{"formula": "Ag2PdSn", "sg": "#11", "case": "(010) surface, film thickness 7.0 Å", "xc": "DFT-PBEsol", "workfunction [eV]": 4.69}
{"formula": "rock-salt LiCl", "xc": "DFT-r2SCAN", "calculated maximum bandgap in the neighbourhood of the Fermi energy [eV]": 7.288, "calculated highest occupied to lowest unoccupied eigenvalue gap [eV]": 7.288, "measured": "band gap = 9.5 eV (rock-salt, approximate)"}